DFT results

- magnesium zinc oxide (Mg₅Zn₂O₇) in Immm: vdW-DF-cx hole eff. mass (directional harmonic avg.) 1.610 m0